Computed values

compound & symmetry & system & method & remark & energy relative to the R-3m structure [meV/atom] \\
\hline
gallium(II) sulfide & P6$_{3}$/mmc & started as NiAs type & RPA@r²SCAN & - & 419.6 \\
Sb$_{2}$S$_{2}$Te & R3m & - & PET-OMat-S (machine-learned potential) & doubtful: it includes the strain energy of another functional's geometry & -59.68 \\
SrCaO2 & I41/amd & - & revTPSS & - & 6.77 \\
Sr2SeTe & R3m & - & r2SCAN & - & 78.66 \\
MgCdO$_{2}$ & R3m & - & LAK & - & 52.74 \\
Ca$_{2}$SeTe & P4/mmm & - & PET-OMAD-S (machine-learned potential) & - & 26.42 \\
ZrSe2 & P63/mmc & - & SCAN & doubtful: it includes the strain energy of another functional's geometry & 163.6 \\
BSe & Fmm2 & - & optPBE-vdW & - & 19.66 \\
diyttrium carbide & P-3m1 & - & RPA@r²SCAN & - & 36.70 \\
CaMgSe$_{2}$ & R3m & - & RPA@r²SCAN & - & 87.34 \\
monoclinic sodium azide & - & - & optPBE-vdW & - & -1.04 \\
Mg$_{2}$SSe & P3m1 & - & RPA@r²SCAN & - & 16.74 \\